Compound	System	Theory	Remark	Total energy relative to the ferroelectric orthorhombic (Pca2_1) film [meV per formula unit]
tetragonal (P42/nmc) ZrO2:Gd with Gd at a cation-site fraction of 6.25% and compensating V_O at an O-site fraction of 1.56%	in-plane cell vectors of the polar phase's (111) plane scaled by -1% biaxial strain, own orientation of lowest energy, one special quasi-random Zr30Gd2O63 cell	r2SCAN meta-GGA	the same calculation in r2SCAN+rVV10 missed its lab check	3.1
antipolar Pbca phase of HfO2	+1% biaxial strain relative to the polar phase's (001) plane, lowest-energy orientation for this phase	DFT-LDA	not checked against measurements	-22.1
Pca2₁ ZrO2 with 6.25% Ce on the cation sites	in-plane cell vectors of the polar phase's (001) plane scaled by 0% biaxial strain, own orientation of lowest energy, one special quasi-random Zr30Ce2O64 cell	r2SCAN meta-GGA	not checked against measurements	0.0
vacancy-compensated La-doped Hf0.5Zr0.5O2 in the antipolar Pbca structure, 6.25% La on cation sites, 1.56% V_O on O sites	in-plane cell vectors of the polar phase's (001) plane scaled by +3% biaxial strain, own orientation of lowest energy, one special quasi-random Hf15Zr15La2O63 cell	DFT-LDA	not checked against measurements	-27.7
Pca2₁ HfO2 with 6.25% Ce on the cation sites	in-plane cell vectors of the polar phase's (111) plane scaled by +1% biaxial strain, own orientation of lowest energy, one special quasi-random Hf30Ce2O64 cell	GGA-PBEsol	not checked against measurements	0.0
Sc-doped monoclinic Hf0.5Zr0.5O2 (P21/c) with Sc on 6.25% of cation sites and charge-compensating vacancies on 1.56% of O sites	in-plane cell vectors of the polar phase's (001) plane scaled by 0% biaxial strain, own orientation of lowest energy, one special quasi-random Hf15Zr15Sc2O63 cell	r2SCAN meta-GGA	not checked against measurements	-46.5
ZrO2:Ti (6.25 cat%) in the monoclinic P21/c phase	in-plane cell vectors of the polar phase's (111) plane scaled by -2% biaxial strain, own orientation of lowest energy, one special quasi-random Zr30Ti2O64 cell	HSE06 on r2SCAN+rVV10 geometries	not checked against measurements; the monoclinic phase is strongly distorted	-35.3
tetragonal (P42/nmc) HfO2 with Ti on 6.25% of the cation sites	clamped to the polar phase's (111) plane at -3% biaxial strain, in its own lowest orientation, one quasi-random Hf30Ti2O64 cell	r2SCAN+rVV10	this method missed its lab check; the tetragonal cell is distorted, and is tetragonal only on average	-15.8
vacancy-compensated Mg-doped Hf0.5Zr0.5O2 in the antipolar Pbca structure, 3.12% Mg on cation sites, 1.56% V_O on O sites	in-plane cell vectors of the polar phase's (111) plane scaled by -1% biaxial strain, own orientation of lowest energy, one special quasi-random Zr16Hf15MgO63 cell	HSE06 on r2SCAN+rVV10 geometries	not checked against measurements	-10.9
Hf0.5Zr0.5O2:Ti (6.25 cat%) in the monoclinic P21/c phase	in-plane cell vectors of the polar phase's (001) plane scaled by 0% biaxial strain, own orientation of lowest energy, one special quasi-random Hf15Zr15Ti2O64 cell	r2SCAN+rVV10	not checked against measurements	-36.7
Pca2₁ HfO2 with 3.12% Sr on cation sites, compensated by vacancies on 1.56% of O sites	in-plane cell vectors of the polar phase's (111) plane scaled by +2% biaxial strain, own orientation of lowest energy, one special quasi-random Hf31SrO63 cell	r2SCAN+rVV10	not checked against measurements	0.0
vacancy-compensated Ca-doped HfO2 in the antipolar Pbca structure, 3.12% Ca on cation sites, 1.56% V_O on O sites	in-plane cell vectors of the polar phase's (111) plane scaled by +2% biaxial strain, own orientation of lowest energy, one special quasi-random Hf31CaO63 cell	r2SCAN+rVV10	not checked against measurements	-6.9
tetragonal (P42/nmc) HfO2:Ba with Ba at a cation-site fraction of 3.12% and compensating V_O at an O-site fraction of 1.56%	in-plane cell vectors of the polar phase's (111) plane scaled by -3% biaxial strain, own orientation of lowest energy, one special quasi-random Hf31BaO63 cell	HSE06 on r2SCAN+rVV10 geometries	the same calculation in r2SCAN+rVV10 missed its lab check; the tetragonal cell is distorted, and is tetragonal only on average	-3.7
ZrO2 in the monoclinic P21/c phase	-1% biaxial strain relative to the polar phase's (001) plane, lowest-energy orientation for this phase	DFT-LDA	not checked against measurements	-31.3
Pca2₁ Hf0.5Zr0.5O2 with 6.25% Y on cation sites, compensated by vacancies on 1.56% of O sites	in-plane cell vectors of the polar phase's (111) plane scaled by +1% biaxial strain, own orientation of lowest energy, one special quasi-random Hf15Zr15Y2O63 cell	r2SCAN+rVV10	not checked against measurements	0.0
Pca2₁ ZrO2 with 6.25% Y on cation sites, compensated by vacancies on 1.56% of O sites	in-plane cell vectors of the polar phase's (001) plane scaled by -1% biaxial strain, own orientation of lowest energy, one special quasi-random Zr30Y2O63 cell	GGA-PBEsol	not checked against measurements	0.0
tetragonal (P42/nmc) ZrO2:Ca with Ca at a cation-site fraction of 3.12% and compensating V_O at an O-site fraction of 1.56%	in-plane cell vectors of the polar phase's (111) plane scaled by +1% biaxial strain, own orientation of lowest energy, one special quasi-random Zr31CaO63 cell	HSE06 on r2SCAN+rVV10 geometries	the same calculation in r2SCAN+rVV10 missed its lab check	20.8